Simulation summary

[r2SCAN meta-GGA] amorphous phase of InGaZnO4 (270 K/ps quench), O atom (neighbours Zn at 1.98 Å (which has 5 O), In at 2.05 Å (4 O), In at 2.13 Å (5 O); 2.74 Å from the defect) at interstitial H (charge -1; as H on metal; nearest metals Zn at 1.7 Å, In at 1.9 Å, Ga at 2.9 Å, In at 3.1 Å and Ga at 3.5 Å) (remark: not checked against measurements; a learned potential made the glass; usually not the lowest form at this charge; includes a lasting rearrangement of the glass; without the cell's charged background, about 0.2 eV higher per unit of positive charge; with the core hole its sign may differ): initial-state O 1s binding-energy shift (relative to its element's mean in the defect-free film) = -0.84 eV, initial-state O 1s binding-energy shift (relative to the same atom without the defect) = -0.49 eV